crystal	space group	system	theory	result
Pb2Cd4Se3Te3	Cm	at 4.5 GPa	PBEsol	d_max from Se to its first coordination shell 2.796 Å; volumetric change -11.70 %
ordered GeSe0.75Te0.25	Pm	-1.6% strain applied along the [010] axis	r2SCAN+rVV10	d_max from Se to its first coordination shell 2.569 Å; ⟨ε⊥⟩ 0.716 %
vanadium selenide (V2Se3)	C2/m	-0.8% strain applied along the [010] axis	r2SCAN+D3(BJ)	d_max from Se to its first coordination shell 2.553 Å; ⟨ε⊥⟩ 0.139 %
Se2S	P21	P = 4 GPa	r2SCAN+D3(BJ)	d_max from Se to its first coordination shell 2.394 Å; volumetric change -16.03 %